Calculated properties

formula	symmetry	theory	ΔHf [eV atom⁻¹]
ordered Ba₀.₅Sr₀.₅Al	Cmcm	r²SCAN+rVV10	-0.2